Q: What does r2SCAN give for Hf3PdCu2Al3 (P-62m)?
A: The V/N is 16.5 Å³/atom.

Task: estimate the r2SCAN result for Pt2Mo-type VNi2 (Immm).
Answer: real part of the dielectric constant at a wavelength of 633 nm 10 and dielectric loss factor ε″ at 633 nm wavelength 34

Task: estimate the r2SCAN+rVV10 result for CsRbNbCl6 (P-31c, #163).
Answer: per-atom electron population of the occupied Cs(5p) states 6.0, occupied Cs 5p band centre relative to the VBM -8.52 eV, per-atom electron population of the occupied Rb(4p) states 6.0, occupied Rb 4p band centre relative to the VBM -11.08 eV, per-atom electron population of the occupied Nb(4d) states 3.5 and per-atom electron population of the occupied Cl(3p) states 5.5

Q: What does r2SCAN give for Mn5Co6As (Immm, #71)?
A: The average Bader volume of Mn is 10.4 Å^3, the average Bader volume of Co is 12.0 Å^3 and the average Bader volume of As is 14.6 Å^3.

Task: estimate the r2SCAN result for TbAsS (Pnma) (remark: metallic, and in good metals electrons carry most of the heat).
Answer: Pugh's ratio B/G 1.47, P-wave velocity VP 4.94 km s⁻¹, transverse wave speed cT 2.95 km s⁻¹, mean sound velocity vm 3.26 km s⁻¹, Debye temp. 352 K and minimum phonon thermal conductivity 0.79 W/m·K

Q: What does r2SCAN give for hexagonal HoH3?
A: The 5d-projected local density of states at the Fermi level per eV per holmium atom is 0.013 and the 1s-projected local density of states at the Fermi level per eV per hydrogen atom is 0.003.

Task: estimate the r2SCAN result for Pd2Cu (P63/mmc, #194).
Answer: ε2^inter(0.5 eV) 90, ε2^inter(0.75 eV) 56, ε2^inter(1 eV) 44, ε2^inter(1.25 eV) 32, ε2^inter(1.5 eV) 27 and ε2^inter(2 eV) 19

Task: estimate the r2SCAN result for La2Pd2Au (P4/mbm).
Answer: per-atom electron population of the occupied Au(5d) states 9.7 and DOS-weighted average of E − EF over occupied Au 5d states -4.36 eV